Simulation summary

orthorhombic TiGeSi (Fdd2) / PBE / mean atomic volume 15 Å3/atom
monoclinic Ga6PNAs4 (Cm) / PBE / mean atomic volume 21 Å3/atom